Simulation summary

With rev-vdW-DF2, we obtain for tungsten on the niobium site (W_Nb) in YNbSe₄ (P2/m, monoclinic) (sublattice concentration 1/4) an electronic density of states near the Fermi level (within about 0.4 eV) of 0.316 states/eV per atom.
Calculations on Pt₆GeSi₂ (P6̄, hexagonal) with optB88-vdW yield an electronic density of states near the Fermi level (within about 0.4 eV) of 0.240 states/eV per atom.
Calculations on VMoC (I4̄m2, tetragonal) with DFT (r2SCAN) yield an electronic density of states near the Fermi level (within about 0.4 eV) of 0.717 states/eV per atom.
Calculations on a neutral titanium antisite on the tin site (Ti_Sn) in Ti₃Sn (Pm3̄m, cubic) (supercell of 32 atoms) with DFT-PBE yield an electronic density of states near the Fermi level (within about 0.4 eV) of 1.385 states/eV per atom.
Calculations on a neutral niobium antisite on the molybdenum site (Nb_Mo) (site 2 of 3) in NbMo₃S₈ (Pmm2, orthorhombic) (supercell of 24 atoms) with PBE+D3(BJ) (remark: doubtful) yield an electronic density of states near the Fermi level (within about 0.4 eV) of 0.364 states/eV per atom.
With DFT-PBE, we obtain for palladium on the nickel site (Pd_Ni) in Fe₃Co₂Ni (P4/mmm, tetragonal) (sublattice concentration 1/4) an electronic density of states near the Fermi level (within about 0.4 eV) of 0.895 states/eV per atom, a spin polarization P close to the Fermi level of -61.45 %, a total spin moment ms of the cell of 47.9 μ_B and a highest spin magnetic moment among all atomic sites of 2.750 μ_B.
Calculations on a neutral carbon monovacancy (V_C) in LaB₄C₂ (Amm2, orthorhombic) (supercell of 28 atoms) with vdW-DF-C09 yield an electronic density of states near the Fermi level (within about 0.4 eV) of 0.151 states/eV per atom.
Calculations on a neutral La vacancy (site 2 of 2) in La3Al11 (C2/m) (28-atom cell) with DFT-PBEsol yield an electronic density of states near the Fermi level (within about 0.4 eV) of 0.369 states/eV per atom.
Calculations on a neutral antimony antisite on the indium site (Sb_In) (next to 1 P and 3 Sb) in In₂Ga₄PSb₅ (Pm, monoclinic) (supercell of 24 atoms) with r2SCAN+SOC yield an electronic density of states near the Fermi level (within about 0.4 eV) of 0.154 states/eV per atom.
With DFT-PBEsol, we obtain for ZrMoWN₃ (Cmc2₁, orthorhombic) an electronic density of states near the Fermi level (within about 0.4 eV) of 0.298 states/eV per atom and an alloy formation enthalpy from the Cmc21 parent compounds ZrMo₂N₃ and ZrW₂N₃ of -1.951 meV/atom.
With DFT-PBEsol, we obtain for nickel monosilicide (Pmmn, orthorhombic) an electronic density of states near the Fermi level (within about 0.4 eV) of 0.274 states/eV per atom.
Calculations on TiHf2NbO8 (Pmmm) with optB88-vdW yield an electronic density of states near the Fermi level (within about 0.4 eV) of 0.309 states/eV per atom.
Calculations on a neutral Ni vacancy in Al3FeCo2Ni2 (I4mm) (32-atom cell) with DFT-PBE yield an electronic density of states near the Fermi level (within about 0.4 eV) of 0.555 states/eV per atom, a spin polarization P close to the Fermi level of -15.91 %, a total spin moment ms of the cell of 19.46 μ_B and a highest spin magnetic moment among all atomic sites of 2.747 μ_B.
Calculations on ZrSnTe (P4/nmm) with LAK yield an electronic density of states near the Fermi level (within about 0.4 eV) of 0.229 states/eV per atom.
With DFT-PBEsol, we obtain for strontium on the potassium site (Sr_K) in KBi₂ (I4₁/amd, tetragonal) (1-in-8 doping, with +3.6% equibiaxial strain parallel to (001)) (remark: doubtful) an electronic density of states near the Fermi level (within about 0.4 eV) of 0.471 states/eV per atom.
Calculations on P substituting for Te (site 2 of 4) in a sheet of WMoTe4 (12.5% P) with DFT (r2SCAN) (remark: doubtful) yield an electronic density of states near the Fermi level (within about 0.4 eV) of 0.277 states/eV per atom.